DFT results

formula	symmetry	system	functional	remark	result
NiGaO3	-	thin (001)-oriented layer, about 9 Å thick ({0001} on the underlying hexagonal axes), with Sc for the outermost Ga	SCAN+rVV10	-	largest local spin magnetic moment μ_spin 1.465 Bohr magnetons
Pd2CoNiSn8	I4/mmm	-	mBEEF	doubtful: it includes the strain energy of another functional's geometry	ΔE_mix vs. P4/mmm PdNiSn4 and P4/mmm PdCoSn4 3.149 meV per atom